Computed values

Crystal  Symmetry  System  Method  Remark  Result  experimental value
Ga6TeS2Se3  P321  -2.4% biaxial strain in the (0001) plane  PBE+D3(BJ)  -  mean in-plane stress (negative in compression) -2.960 GPa  -
alabandite (MnS)  -  (001)-plane biaxial strain: -2.4%  rev-vdW-DF2  not the ground state  magnetic moment per atom 2.07 μB/atom  -
Na3AsSe4  I-43m  -  GGA-PBEsol  -  hole eff. mass (directional harmonic avg.) 0.726 m0; Hill shear modulus 7.12 GPa; VRH Young's modulus 19.35 GPa; C11 38.54 GPa; C12 15.20 GPa  -
TiGeO4  Cmmm  -  rigid-ion Morse (force field)  -  Hill shear modulus 146.4 GPa; VRH Young's modulus 368.2 GPa  -
MnVP2  P-3m1  -  GGA-PBE  -  formation energy from the elements -0.66 eV/atom  -
Cs2Fe3ZrF12  R-3m  -  PET-OMat-S (machine-learned potential)  -  bulk modulus K 31 GPa  -
BaCaNb2O6  P4/mmm  (110)-plane biaxial strain: +0.75%  PET-OMat-S (machine-learned potential)  -  E_strained − E_unstrained 1.213 meV per atom; mean in-plane stress (negative in compression) 1.906 GPa  -
zinc-blende InP  -  [110]–[001] shear strain: +3.6%  GW (G0W0 from PBE)  -  calculated smallest direct gap 0.886 eV  unstrained InP (sphalerite, F-43m): band gap = 1.3 eV
Rh5B4  P6_3/mmc  -0.5% [11-20] uniaxial strain  r2SCAN meta-GGA  -  E_strained − E_unstrained 0.173 meV per atom; applied uniaxial stress (σ > 0 for tension) -1.008 GPa  -
ZrMoN2  P-3m1  -  PET-OMat-S (machine-learned potential)  -  bulk modulus K 259 GPa  -
TiS2  P-3m1  -  optB88-vdW  -  lowest Γ-point phonon frequency excluding acoustic modes (imaginary reported as negative) 132.0 cm^-1  -
NbWS4  Cmmm  -  GGA-PBEsol  -  mass density 5.951 g/cm3; mean nearest-neighbor separation 2.379 Å; a 8.338 Å; unit-cell edge length b 8.410 Å; c 3.223 Å; average distance from the S site to its 3 nearest neighbors 2.401 Å  -